Within r2SCAN+rVV10, a Nb3Se4(10-10)/PdTe2(0001) stack is found to have a work of separation of 1.07 J m⁻², a shortest interfacial contact distance of 2.87 Å and a contact potential V_c of -1.21 eV.
a Pt(100) contact on NaHoS2(10-14) was studied in r2SCAN+rVV10 with HSE06 band edges (remark: this method failed a lab check: a barrier's change between two metals on one substrate; 4f levels left out), where its n-SBH equals 1.27 eV and its p-SBH equals 1.84 eV.
Within r2SCAN+rVV10, a TeO2(110)/TlInS2(0001) stack is found to have a work of separation of 0.752 J m⁻², a shortest interfacial contact distance of 2.59 Å and an interfacial dipole shift of -0.396 eV.
a Ba2ZrO4(001)/Ge(100) stack, fit 4 was studied in r2SCAN+rVV10, where its work of separation equals 0.770 J m⁻², its shortest interfacial contact distance equals 1.80 Å and its interfacial dipole shift equals -2.47 eV.
a vertical MoxW1−xSe2 (x = 0.25)/PtTeS heterostructure of monolayers was studied in HSE06 with r2SCAN's spin-orbit shift (remark: unreliable, as it has next to no gap), where its calculated band gap E_g of the bottom layer equals 1.23 eV and its calculated band gap E_g of the top layer equals 1.74 eV.
the CoAl2O4(110)/ZnSe(110) heterointerface was studied in r2SCAN+rVV10 with HSE06 band edges, where its valence-band offset (film minus the substrate) equals -1.19 eV and its conduction-band offset (film minus the substrate) equals 1.56 eV.
a HfTe2 contact to 1L-BiOI was studied in r2SCAN+rVV10, where its unrelaxed work of adhesion equals 0.215 J m⁻², its interlayer distance equals 3.70 Å, its work function Φ of the contact equals 4.87 eV and its shift of the vacuum level caused by the 2D overlayer equals -0.0641 eV.
Zn0.1875Cd0.8125Se/Hg0.1875Cd0.8125S0.875Se0.125 on InP(001) was studied in HSE06 + spin-orbit coupling, where its conduction-band offset (second layer minus the first layer) equals -0.235 eV, its valence-band offset (first layer minus the second layer) equals 0.390 eV, its calculated band gap E_g of the first layer equals 1.46 eV and its calculated band gap E_g of the second layer equals 1.61 eV.
Within r2SCAN+rVV10, a ZnSnAs2(110)/Ca3WO6(10-1) stack is found to have a work of separation of 1.12 J m⁻², a shortest interfacial contact distance of 1.95 Å and an interfacial dipole shift of 1.01 eV.
Within r2SCAN+rVV10 with HSE06 band edges, the PbSe(111)/InP(111)B heterointerface, fit 3 is found to have a valence-band offset (film minus the substrate) of 0.393 eV and a conduction-band offset (film minus the substrate) of -0.678 eV.
Within r2SCAN+rVV10 with HSE06 band edges, a NbTe2(20-1) contact on Ta2O5(100) (remark: this method failed a lab check: a barrier's change between two metals on one substrate) is found to have an n-SBH of 1.07 eV and a p-SBH of 3.62 eV.
Within r2SCAN+rVV10, a Cu(100)/Cu3TaS4(100) stack, fit 2 (remark: this method failed a lab check: work of separation) is found to have a work of separation of 1.01 J m⁻².